| Crystal | Case | Method | Smallest Ni-Cu spacing around the Ni solute [Å] | net atomic charge of the Ni solute (Bader) [e] | Volume of the Voronoi polyhedron around the Ni solute [Å³] |
|---|---|---|---|---|---|
| Ni solute at a Σ7 (111) twist boundary in fcc Cu | most stable site, solute coverage of 1 atom per 1.16 nm² | r2SCAN | 2.51 | -0.08 | 11.2 |